| Formula | Space group | Case | Functional | Result | experimental value |
|---|---|---|---|---|---|
| trigonal Na$_{2}$NiC$_{2}$ | #164 | - | r²SCAN | ρ$_{calc}$ 2.56 g/cc; decomposition energy (negative if stable) 75 meV per atom; E$_{coh}$ 4.33 eV per atom; DOS at E$_{F}$ 0.10 per eV per atom | - |
| tetragonal YMoSbO$_{6}$ | #113 | - | r²SCAN+rVV10 | ρ$_{calc}$ 5.24 g/cc; E$_{coh}$ 5.86 eV per atom | - |
| tetragonal Cu$_{2}$Pd$_{4}$ThO$_{8}$ | #139 | - | r²SCAN | ρ$_{calc}$ 6.84 g/cc; decomposition energy (negative if stable) 72 meV per atom; E$_{coh}$ 4.83 eV per atom | - |
| monoclinic Ni$_{2}$F$_{5}$ | #15 | - | r²SCAN+U | ρ$_{calc}$ 4.51 g/cc; decomposition energy (negative if stable) 69 meV per atom | - |
| tetragonal ordered Ti$_{2}$Ta$_{0.5}$Nb$_{2.5}$ | #123 | - | PBE | ρ$_{calc}$ 7.82 g/cc; decomposition energy (negative if stable) 46 meV per atom; E$_{coh}$ 6.37 eV per atom; DOS at E$_{F}$ 1.87 per eV per atom | - |
| LuOBr | Pmmn | - | r²SCAN+D4 | ρ$_{calc}$ 6.58 g/cc; decomposition energy (negative if stable) 41 meV per atom | - |
| tetragonal BaPr$_{2}$MnS$_{5}$ | #140 | - | r²SCAN | ρ$_{calc}$ 4.81 g/cc; decomposition energy (negative if stable) -2 meV per atom | - |
| hexagonal Li$_{3}$Tc$_{3}$Ir$_{4}$Pd$_{2}$ | #187 | - | r²SCAN | ρ$_{calc}$ 12.90 g/cc; DOS at E$_{F}$ 0.61 per eV per atom | - |
| BaMnO2 | R-3m | - | r²SCAN+U | ρ$_{calc}$ 6.03 g/cc | - |
| orthorhombic BaPdIn$_{2}$ | #63 | - | r²SCAN | ρ$_{calc}$ 7.19 g/cc; E$_{coh}$ 3.42 eV per atom; DOS at E$_{F}$ 0.43 per eV per atom | - |
| cubic LaAg$_{3}$Fe$_{4}$O$_{12}$ | #204 | - | r²SCAN | ρ$_{calc}$ 6.68 g/cc; E$_{coh}$ 4.67 eV per atom | - |
| Mn7Rh3 | Amm2 | - | r²SCAN | ρ$_{calc}$ 8.22 g/cc; decomposition energy (negative if stable) -4 meV per atom; E$_{coh}$ 4.26 eV per atom; DOS at E$_{F}$ 0.33 per eV per atom | - |
| tetragonal TiCrBe$_{2}$ | #123 | ISPIN = 1 | r²SCAN | ρ$_{calc}$ 4.43 g/cc; E$_{coh}$ 3.88 eV per atom; DOS at E$_{F}$ 0.47 per eV per atom | - |
| hexagonal CoPt | #194 | - | r²SCAN | ρ$_{calc}$ 15.71 g/cc; E$_{coh}$ 5.24 eV per atom; DOS at E$_{F}$ 0.961 per eV per atom | CoPt (P4/mmm): density 15.7 g/cm³ (permanent-magnet alloy, 76.7 wt% Pt) |
| orthorhombic Cd$_{2}$CoO$_{4}$ | #74 | - | r²SCAN+U | ρ$_{calc}$ 6.69 g/cc; decomposition energy (negative if stable) 133 meV per atom | - |
| orthorhombic NaCuMn$_{2}$O$_{6}$ | #63 | - | r²SCAN+rVV10 | ρ$_{calc}$ 4.64 g/cc; decomposition energy (negative if stable) 61 meV per atom; E$_{coh}$ 4.61 eV per atom | - |
| orthorhombic BaB$_{2}$Se$_{4}$ | #66 | - | PBE | ρ$_{calc}$ 4.44 g/cc; E$_{coh}$ 4.28 eV per atom | - |
| cubic CsNbBr$_{6}$ | #216 | - | r²SCAN | ρ$_{calc}$ 3.70 g/cc; decomposition energy (negative if stable) 13 meV per atom; E$_{coh}$ 3.21 eV per atom | - |
| triclinic Pb$_{3}$(PF$_{6}$)F$_{5}$ | #1 | - | LDA | ρ$_{calc}$ 7.09 g/cc | - |
| tetragonal K$_{2}$CoPdF$_{6}$ | #127 | - | r²SCAN+U | ρ$_{calc}$ 4.16 g/cc; decomposition energy (negative if stable) 3 meV per atom | - |
| tetragonal ZrFe$_{2}$Ir$_{4}$Pt | #139 | - | r²SCAN | ρ$_{calc}$ 16.66 g/cc; decomposition energy (negative if stable) 70 meV per atom; E$_{coh}$ 6.63 eV per atom; DOS at E$_{F}$ 0.46 per eV per atom | - |
| trigonal PaOsP | #164 | - | r²SCAN | ρ$_{calc}$ 13.64 g/cc; E$_{coh}$ 6.88 eV per atom; DOS at E$_{F}$ 0.41 per eV per atom | - |
| monoclinic LiV$_{4}$O$_{8}$ | #6 | - | r²SCAN+U | ρ$_{calc}$ 4.17 g/cc; decomposition energy (negative if stable) 48 meV per atom | - |
| tetragonal Pd$_{5}$SbP | #123 | - | r²SCAN | ρ$_{calc}$ 10.29 g/cc; decomposition energy (negative if stable) 8 meV per atom; E$_{coh}$ 4.25 eV per atom; DOS at E$_{F}$ 0.60 per eV per atom | - |